Calculated properties

## DyS$_{2}$ (space group P4/nmm)
r2SCAN results
lowest principal plasma energy: 0.18 eV
solar absorptance of a flat surface: 45 %
daylight transmittance at a film thickness of 200 nm: 9 %
ratio of the second-largest to the largest principal plasma energy: 1

## CaScPt$_{2}$ (space group Fm$\bar{3}$m), wavelength: 633, thickness: 10
PBEsol results
lowest principal plasma energy: 6.62 eV
ratio of the second-largest to the largest principal plasma energy: 1
reflectance at 633 nm: 62 %
quasi-static Q$_{LSPR}$ (−ε$_{1}$/ε$_{2}$) at 633 nm: 0.79
L* value: 80
CIELAB a*: -2

## AcGaO (space group P2$_{1}$/m), wavelength: 1064, thickness: 10
r2SCAN results
lowest principal plasma energy: 0.49 eV
ratio of the second-largest to the largest principal plasma energy: 0.81
reflectance at 1064 nm: 41 %
quasi-static Q$_{LSPR}$ (−ε$_{1}$/ε$_{2}$) at 1064 nm: 0.00
L* value: 70
CIELAB a*: -4

## LiRuGa$_{2}$ (space group Fm$\bar{3}$m)
r2SCAN results
lowest principal plasma energy: 6.72 eV
solar absorptance of a flat surface: 32 %
quasi-static Q$_{LSPR}$ (−ε$_{1}$/ε$_{2}$) at 633 nm: 0.43
reflectance at 633 nm: 62 %
daylight transmittance at a film thickness of 10 nm: 26 %
reflectivity difference ΔR between polarisations at λ = 633 nm: 0 points

## MgIn$_{2}$Te$_{3}$ (space group Immm), wavelength: 1064, thickness: 10
PBEsol results
lowest principal plasma energy: 3.72 eV
transparency bandwidth above the lowest plasmon energy: 0.00 eV
reflectance at 1064 nm: 46 %
quasi-static Q$_{LSPR}$ (−ε$_{1}$/ε$_{2}$) at 1064 nm: 0.00
L* value: 74
CIELAB a*: -4

## Na2MgP (space group P4/nmm)
r2SCAN+rVV10 results
lowest principal plasma energy: 0.52 eV
solar absorptance of a flat surface: 66 %
quasi-static Q$_{LSPR}$ (−ε$_{1}$/ε$_{2}$) at 633 nm: 0.00
reflectance at 633 nm: 26 %

## rock-salt ZnTe
r2SCAN+rVV10 results
lowest principal plasma energy: 4.88 eV
solar absorptance of a flat surface: 53 %
quasi-static Q$_{LSPR}$ (−ε$_{1}$/ε$_{2}$) at 633 nm: 0.00
reflectance at 633 nm: 37 %
daylight transmittance at a film thickness of 10 nm: 32 %
reflectivity difference ΔR between polarisations at λ = 633 nm: 0 points

## CaLuPd$_{2}$ (space group Fm$\bar{3}$m), wavelength: 633, thickness: 10
PBEsol results
lowest principal plasma energy: 6.15 eV
reflectance at 633 nm: 69 %
quasi-static Q$_{LSPR}$ (−ε$_{1}$/ε$_{2}$) at 633 nm: 1.27
L* value: 79
CIELAB a*: 5
CIELAB b*: 19